Computed values

Ga2TeSe (P3m1) by PET-OMat-S+D3(BJ) (machine-learned potential) → volume 27.1 Å³ per atom
Ba₂Eu₂As₂O (Cmce, #64) by PBE+U → volume 30.9 Å³ per atom